DFT results

Formula; Symmetry; Case; Functional; Result
Zr₃NbAl₁₂; P4mm; Zr_Al[0] defect (site 1 of 8), relative to the pure elements, supercell of 64 atoms; PBEsol; defect formation energy 0.74 eV
IrRhIn₂; Fm-3m; Au_Ir defect, 1 of 8 replaced; PBEsol; electronic density of states near the Fermi level (within about 0.4 eV) 0.536 states/eV per atom
Ti₃CoPd₂; P4/mmm; V_Co[0] defect, supercell size: 24 atoms; PBEsol; "electronic density of states near the Fermi level (within about 0.4 eV) 1.183 states/eV per atom; spin polarisation near the Fermi level 0.99 %; highest spin magnetic moment among all atomic sites 0.316 μ_B"
Ta₂Cr; I4/mmm; -; OFR2; calculated electronic band gap 0.00 eV
In2Ga2Se3S; Fmm2; -; r2SCAN; avg. distance from S to its 2 NNs 2.297 Å
Cs₂Rb₂K₄Pd₃PtTe₈; P1; -; PBEsol; "hole effective mass mh* harmonically averaged over directions 0.534 m_e; ΔE_mix vs. C2 CsRbK₂Pt₂Te₄ and C2 CsRbK₂Pd₂Te₄ 0.761 meV atom⁻¹"
NaLi₂Sb; Fm-3m; Na_Li[0] defect, relative to the pure elements, supercell of 32 atoms; PBEsol; defect formation energy 0.61 eV
AgCu₃Al₂; P3m1; -; EAM (force field); "elastic tensor component C44 28.39 GPa; Voigt-Reuss-Hill Poisson ratio ν_VRH 0.373; polycrystalline P-wave velocity 4.720 km/s; polycrystalline transverse sound velocity 2.124 km/s; Debye temperature (elastic) 292.2 K"
Cu₄ICl₃; P-43m; -; PBEsol; "polycrystalline P-wave velocity 3.875 km/s; polycrystalline transverse sound velocity 1.577 km/s; Debye temperature (elastic) 195.1 K"
(11-20) HfZr₂SiC₄ surface; P3m1; t_film = 5.2 Å; HSE06; electron affinity (EA) 2.62 eV
Ag₃Cu; P4/nmm; -; SevenNet-0 (machine-learned potential); wavenumber of the lowest-lying optical phonon at the Brillouin zone centre (negative if imaginary) 34.42 1/cm
MgNiP; P6₃/mmc; As_P defect, 1 of 8 replaced; r2SCAN; "lattice constant a 3.753 Å; length of lattice vector c 7.393 Å; mean dopant-site bond length (CN = 3) 2.249 Å; atomic volume change ΔΩ/Ω0 1.214 %"
Mo4ReS8Se2; Cm; sheet, 2 layers; TASK; E_vac − EF 3.96 eV
PoSe₃; Im-3m; -; r2SCAN; electronic density of states near the Fermi level (within about 0.4 eV) 0.595 states/eV per atom
(0001) Ni₃Cu₂Al surface; P-3m1; t_film = 18.5 Å; PET-OMat-S (machine-learned potential); surface formation energy 1.91 J m-2
LiMnAs; P4/nmm; V_As[0] defect, supercell size: 24 atoms; PBEsol; "electronic density of states near the Fermi level (within about 0.4 eV) 0.295 states/eV per atom; highest spin magnetic moment among all atomic sites 3.562 μ_B"